Simulation summary

C10H14N2O5 in P1 by r2SCAN+rVV10 shifted to the HSE06 gap => refractive index at 589 nm for light polarized at 46° to b 1.53, real part of the refractive index at 589 nm with the electric field 41° off the a axis 1.70, principal index of refraction at λ = 589 nm with vibration direction 31° from c 1.82